Within r2SCAN + a Boltzmann size-effect model, theta-CuGa2 in P4/mmm ((111) top surface, current in that plane and perpendicular to [1-10], single crystal with fully diffuse surfaces) (remark: not checked against measurements; its bulk resistivity comes from a calculation that missed its lab check) is found to have a 295 K resistivity of a square nanowire, 5 nm × 5 nm cross-section of 33.8 uOhm cm, a 295 K resistivity of a square nanowire, 10 nm × 10 nm cross-section of 21.3 uOhm cm and a 295 K resistivity of a square nanowire, 20 nm × 20 nm cross-section of 15.0 uOhm cm.

Within r2SCAN + a Boltzmann size-effect model, NiAs-type nickel bismuthide (grain-boundary-free, perfectly rough surfaces (p = 0), orientationally averaged) (remark: not checked against measurements; its bulk resistivity comes from a calculation that missed its lab check) is found to have a 295 K resistivity of a square nanowire, 5 nm × 5 nm cross-section of 28.9 uOhm cm, a 295 K resistivity of a square nanowire, 10 nm × 10 nm cross-section of 19.5 uOhm cm, a 295 K resistivity of a square nanowire, 20 nm × 20 nm cross-section of 14.7 uOhm cm and a 295 K resistivity of a square nanowire, 50 nm × 50 nm cross-section of 11.9 uOhm cm.

Within RPBE + a Boltzmann size-effect model, CrB-type yttrium monosilicide in Cmcm (grain-boundary-free, perfectly rough surfaces (p = 0), orientationally averaged) (remark: not checked against measurements; its bulk resistivity comes from a calculation that missed its lab check) is found to have a 295 K resistivity of a square nanowire, 5 nm × 5 nm cross-section of 117 uOhm cm, a 295 K resistivity of a square nanowire, 10 nm × 10 nm cross-section of 78.7 uOhm cm, a 295 K resistivity of a square nanowire, 20 nm × 20 nm cross-section of 59.7 uOhm cm and a 295 K resistivity of a square nanowire, 50 nm × 50 nm cross-section of 48.9 uOhm cm.

A15 Mo3Ge in Pm-3n (grain-boundary-free, perfectly rough surfaces (p = 0), orientationally averaged) was studied in r2SCAN + a Boltzmann size-effect model (remark: not checked against measurements; its bulk resistivity comes from a calculation that missed its lab check), where its 295 K resistivity of a square nanowire, 5 nm × 5 nm cross-section equals 33.0 uOhm cm, its 295 K resistivity of a square nanowire, 10 nm × 10 nm cross-section equals 23.7 uOhm cm, its 295 K resistivity of a square nanowire, 20 nm × 20 nm cross-section equals 19.2 uOhm cm and its 295 K resistivity of a square nanowire, 50 nm × 50 nm cross-section equals 16.6 uOhm cm.